Calculations on neutral boron in an interstitial position in rock salt NiH (32-atom cell) with r2SCAN+rVV10 yield an average DOS within approximately ±0.4 eV of the Fermi level of 0.342 states/eV per atom. Calculations on Mo6IrCu (P4/mmm, tetragonal) with r2SCAN yield an average DOS within approximately ±0.4 eV of the Fermi level of 0.762 states/eV per atom. With LDA, we obtain for ordered NbWS2.5Te1.5 (Pm, monoclinic) (remark: doubtful: the average over energy may be far from the value at the Fermi level itself, and can even change the other way) an average DOS within approximately ±0.4 eV of the Fermi level of 0.354 states/eV per atom. With PW91, we obtain for a neutral titanium-site vacancy in TiNbSi4 (F222, orthorhombic) (36-atom cell) an average DOS within approximately ±0.4 eV of the Fermi level of 0.324 states/eV per atom.